Compound & System & Method & Remark & Molecular E$_{ads}$, negative for exothermic adsorption [eV] \\
\hline
bare Ru(0001) slab & RuO4 adsorbed on a full inhibitor layer of 3-hexyne (bound by hexyne → C6H9* + ½ H2; 3.2 per nm²), lateral cell area: 1.57 nm² & r2SCAN+rVV10 & not checked against measurements; the adsorbed precursor is ionized, so this holds only at about one per cell & -1.07 \\